Simulation summary

Within HSE03, the (110) surface of Zr2NbAu (P4/mmm) (9.7 Å film) is found to have a work function φ of 4.07 eV.

YAlO3 (Pnma) was studied in HISS, where its calculated widest gap in the density of states around EF equals 8.382 eV and its calculated occupied-unoccupied gap equals 8.382 eV.